Calculated properties

With r2SCAN on r2SCAN+rVV10 geometries, we obtain for a Cl atom (bonded to 2 Y of the surface) of reacted MoO2Cl2 (split into ClMoO2 (on O and Y) and Cl (on Y)) on hydroxylated (111) surface of bixbyite-type Y$_2$O$_3$ with a bridging OH coverage of 3.1 nm⁻² (coverage 0.52 × 10¹⁴ cm⁻²) (remark: other products may be lower) an atoms-in-molecules (AIM) charge on Cl in the ground state of -0.80 e, a net Bader charge of the core-ionized chlorine atom, core-hole charge included of 0.00 e and an adsorbate Bader electron gain in the core-hole state (overstates charge transfer) of 0.18.

Calculations on CH3OH adsorbed on Ru(0001) precovered with 5.9 CO per nm² (1.02 nm² cell) with RPBE//rev-vdW-DF2 (remark: the same calculation in rev-vdW-DF2 missed its lab check on clean surfaces) yield an E$_{ads}$ (negative if bound) of -0.06 eV and an E$_{ads}$ − E$_{ads}$(clean surface), positive if weaker of 0.06 eV.

Calculations on Fe on Ga's site next to a vacancy of N in wurtzite GaN in P63mc (net spin 4 μB at charge 0 and 3 μB at charge -1) with DD-r2SCAN (remark: such values missed their lab check) yield a reorganisation energy λ for q = 0, starting at the q = -1 equilibrium geometry of 0.87 eV, a Huang–Rhys factor on the q = 0 potential energy surface, starting from the q = -1 structure of 37, an effective mode energy in charge state 0, one-dimensional 0/-1 configuration coordinate of 20 meV, a reorganisation energy λ for q = -1, starting at the q = 0 equilibrium geometry of 0.93 eV, a Huang–Rhys factor on the q = -1 potential energy surface, starting from the q = 0 structure of 30 and an effective mode energy in charge state -1, one-dimensional 0/-1 configuration coordinate of 27 meV.

Calculations on an In atom (bonded to 6 O; to 7 O without the defect; 2.50 Å from the defect) at interstitial H (charge -1; as a hydroxyl; nearest metals In at 2.4 Å, In at 2.5 Å, In at 2.5 Å, In at 2.6 Å and Ga at 3.0 Å) in amorphous indium gallium oxide with an atomic In:Ga ratio of 2:1 with HSE06 on r2SCAN geometries (remark: such values missed their lab check, which had only other elements; a learned potential made the glass; metals trap two of the electrons, and in HSE06 such forms are almost never as stable as charge +1; includes a lasting rearrangement of the glass) yield a quadrupole coupling constant C_Q of ¹¹⁵In of 171 MHz.

Calculations on Ga on Ge's site next to N on Ge's site in diamond-cubic Ge in Fd-3m (at the measured lattice, charge -1, spin 1/2, about C3v symmetry) with r2SCAN on HSE06 geometries (remark: the cell is far too small for this state; sensitive to the k-mesh) yield a spin population summed over all Ga atoms of 0.02 electrons, a spin population summed over all Ge atoms of 0.91 electrons and a spin population summed over all N atoms of 0.07 electrons.

Calculations on the reaction Ga-O + H2O → Ga-OH + H-O of one molecule with one Ga-O bond in glassy InGaZnO$_4$ (single site picked for low TS energy, d(Ga–O) = 1.91 Å, attacked Ga coordination 5 O, leaving O coordination 2 Ga + 1 In, angles to the bond at that O = 104°, 105°) with transition-state theory on r2SCAN+rVV10 (remark: not checked against measurements; a learned potential made the glass; other bonds change too; the search is unsure in glasses with a metal; a higher saddle may lie on the way; no tunnelling or back reaction) yield a common logarithm of the rate per bond in s⁻¹ at sorption equilibrium with 1 bar of gas at 400 °C of 6.2 and a common logarithm of the rate per bond in s⁻¹ at sorption equilibrium with 1 bar of gas at 900 °C of 6.0.

With r2SCAN, we obtain for polar o-HfO$_2$ with 12.5% of the cations replaced by Gd and 3.12% of the O sites left vacant as compensation ((111) film, -2% biaxial strain, Hf$_{28}$Gd$_4$O$_{62}$ SQS cell, homogeneous polarization switching with polar and spacer layers interchanged) (remark: not checked against measurements; includes an atom's hop to another site) a ferroelectric switching barrier of 63.0 meV per formula unit, an energy of the switched state relative to the initial state, with the dopant sites unchanged of 50.6 meV per formula unit and a ½ΔP on switching, c-axis component of 44.2 μC/cm².

With PW6B95-D3(BJ)//ωB97X-D3(BJ), we obtain for the gas-phase protolysis Ru(CH3)Cp(CO)2 + HCOOH → Ru(HCOO)(CH3)(CO)2 + CpH (remark: the same calculation in ωB97M-V missed its lab check on transition metals' reaction enthalpies) a ΔH of reaction at 298 K of 94.9 kJ mol⁻¹.